Simulation summary

compound, symmetry, case, method, remark, formation energy [eV]
zinc-blende InAs, F-43m, "neutral As vacancy, 32-atom cell, In-rich", DFT (r2SCAN), -, 2.33
WMoS2Se2, P3m1, "neutral W vacancy, 24-atom cell, from the pure elements", PBE+D3(BJ), -, 5.16
RuGe, "Pm-3m, cubic", "O_i^{×}, Ru-rich limit, 32-atom supercell", vdW-DF, doubtful: it includes the strain energy of another functional's geometry, 2.42
GeSi5N8, "I-4, tetragonal", "V_N^{×} (next to 3 Si), 28-atom supercell, referenced to the pure elements", PBE+D3, doubtful: it includes the strain energy of another functional's geometry, 5.26
In3GaN3As, "P3m1, trigonal", "V_N^{×} (next to 4 In), 32-atom supercell, referenced to the pure elements", DFT-PBEsol, -, 0.37
YTiSi, "P4/nmm, tetragonal", "V_Si^{×}, 24-atom supercell, referenced to the pure elements", DFT (r2SCAN), doubtful: it includes the strain energy of another functional's geometry, 3.45
zinc-blende CdTe, F-43m, "neutral Cd-on-Te antisite, 32-atom cell, Te-rich", DFT-PBE, doubtful, 3.88
AlGa3As4, Pm-3m, "neutral Ga vacancy, 32-atom cell, from the pure elements", DFT-PBE, -, 1.06
LaYCl6, "P-6, hexagonal", "Li_i^{×}, 24-atom supercell, referenced to the pure elements", DFT-PBEsol, -, -0.02
In2GaSb3, "P3m1, trigonal", "V_Sb^{×} (next to 4 In), 24-atom supercell, referenced to the pure elements", SevenNet-0 (machine-learned potential), -, 1.51
PdSe2, "Pbca, orthorhombic", "Se_i^{×}, Se-rich limit, 24-atom supercell", rev-vdW-DF2, doubtful: it includes the strain energy of another functional's geometry, 3.73
TiAs, P63/mmc, "neutral As vacancy (site 1 of 2), 32-atom cell, As-rich", DFT-PBEsol, -, 3.61
vacancy-ordered double perovskite Cs2SnCl6, "Fm-3m, cubic", "H_i^{×}, 36-atom supercell, referenced to the pure elements", DFT-PBEsol, -, 1.04
SrTiGeO5, "P21/c, monoclinic", "V_O^{×} (site 4 of 5), 32-atom supercell, referenced to the pure elements", DFT (r2SCAN), doubtful: it includes the strain energy of another functional's geometry, 5.93
PbPd2As2, "P4/nmm, tetragonal", "V_Pb^{×}, 30-atom supercell, referenced to the pure elements", SevenNet-l3i5 (machine-learned potential), doubtful: it relaxed to a cell whose proportions differ from the given one's by over 8%, 0.54
Zn4SeS3, "P-43m, cubic", "Se_S^{×}, 32-atom supercell, referenced to the pure elements", r2SCAN+D4, -, 0.43